Calculated properties

Within HSE06 on r2SCAN geometries, an O atom (bonded to 2 In, 1 Ga and 1 Zn; 2.96 Å from the defect) at interstitial H (charge -1; as H on metal; nearest metals Ga at 1.6 Å, In at 2.5 Å, In at 2.8 Å, In at 3.1 Å and Ga at 3.2 Å) in amorphous InGaZnO4 (remark: such values missed their lab check; a learned potential made the glass; usually not the lowest form at this charge) is found to have a C_Q(¹⁷O) of -3.40 MHz.